Calculated properties

With r2SCAN, we obtain for SrBa2S3(10-10) surface [P-3m1, #164] (15.2 Å thick layer) an E_vac − E_CBM of 2.0 eV.
With HISS, we obtain for a neutral Cr-site vacancy in Al7Cr [Fm-3m, #225] (calculated in a cell of 32 atoms) a near-Fermi-level density of states (DOS, window half-width ≈ 0.4 eV) of 0.289 states/eV per atom, a near-EF spin polarization of 6.62 %, a M_tot per cell of 11.54 μ_B and a max. atomic spin moment ms of 3.827 μ_B.
With HSE12s, we obtain for La4Mg3Ge(110) surface [P4/mmm, #123] (8.3 Å thick layer) (remark: doubtful: it includes the strain energy of another functional's geometry) a surface energy σ of 0.8 J/m^2.
With PBEsol, we obtain for a neutral Ge-on-Si antisite (site 3 of 4) in Si2CGe [Pmc21] (32-atom cell) a near-Fermi-level density of states (DOS, window half-width ≈ 0.4 eV) of 0.126 states/eV per atom.
With r²SCAN+rVV10, we obtain for thortveitite-type Mn2As2O7(110) surface (15.7 Å thick layer) (remark: not the ground state) a net spin moment of 0.9 Bohr magnetons per atom.
Calculations on SnAuMg2 [P4/mmm, #123] with PET-OMat-S (machine-learned potential) yield an elastic stiffness coefficient c44 of 5.33 GPa, a ν_VRH of 0.409, a speed of sound (longitudinal, polycrystalline) of 3.044 km/s, a transverse acoustic velocity vT in polycrystalline form of 1.193 km/s and a Debye temperature (elastic) of 145.7 K.
With PET-OMat-S (machine-learned potential), we obtain for Zn3Cd3S4Se2 [Cm, #8] a ΔHf of -0.7 eV/atom.
With optB88-vdW, we obtain for Cu3Co7 [P3m1, #156] a near-Fermi-level density of states (DOS, window half-width ≈ 0.4 eV) of 0.881 states/eV per atom, a near-EF spin polarization of -49.61 % and a max. atomic spin moment ms of 1.610 μ_B.
With r²SCAN+SOC, we obtain for In incorporated on the Si sublattice in Ga3Ba2Si [Fmmm, #69] (1 out of 4) a near-Fermi-level density of states (DOS, window half-width ≈ 0.4 eV) of 0.454 states/eV per atom.
Calculations on Tl2BeSiTe4(100) surface [I-42m, #121] (8.3 Å thick layer) with HSE06 yield a VBM depth below vacuum of 5.8 eV.
Calculations on Sn incorporated on the P sublattice in CrLaP2O8 [P-3, #147] (1 out of 6) with HSE06 yield a calculated maximum gap around the Fermi energy of 4.322 eV, a calculated HOMO-LUMO energy gap ΔEHL of 0.106 eV, a M_tot per cell of 8 μ_B and a max. atomic spin moment ms of 2.359 μ_B.
With PBEsol, we obtain for Sr4SbBr5 [C2/m, #12] a calculated band-gap energy of 1.4 eV.